DFT results

ZnBr3 [#5] | HSE06 | theoretical band gap: 3.62 eV
Y4As3Sb [Cmmm] | LDA | theoretical band gap: 0.00 eV
Au3Ga3SSe5 [Cm], on the lattice of In3Ga3SSe5 | r2SCAN+D3(BJ) | theoretical band gap: 0.00 eV
HgCd3Te4 [#160], under uniaxial strain of +1.5% in the [1-100] direction | B3PW91 | theoretical band gap: 1.09 eV; vs expt.: Cd0.75Hg0.25Te (alloy, F-43m): optical gap 1.15 eV (film, electrodeposited as x = 0.72, annealed at 300 C with Hg loss, optical absorption)
1T-TiS2, under uniaxial strain of +1% in the [11-20] direction | HSE06+D3(BJ) | theoretical band gap: 0.38 eV; vs expt.: unstrained TiS2 (C6, P-3m1): optical gap 0.7 eV (298 K, Ti1+xS2, x near 0)
Ir4Ga3Al [P4/mmm] | HSE06 | theoretical band gap: 0.00 eV
AlIn2ScN4 [#65], under uniaxial strain of -2% in the [001] direction | PBEsol | theoretical band gap: 1.06 eV
LaFCl2 [#160] | HSE06+D3(BJ) | theoretical band gap: 5.81 eV
ZnMgO2 [#141], under uniaxial strain of -2.4% in the [001] direction | mBJ | theoretical band gap: 3.94 eV; vs expt.: Mg0.5Zn0.5O (alloy): band gap 4.5 eV (film, metastable solid solution)
Au4V3Nb5 [#1] | HISS | theoretical band gap: 0.00 eV
Nb3Ta5Se4 [#107] | BEEF-vdW | theoretical band gap: 0.00 eV
LiPd2Ni9 [P-3m1], on the lattice of LiPd2Cu9 | r2SCAN | theoretical band gap: 0.00 eV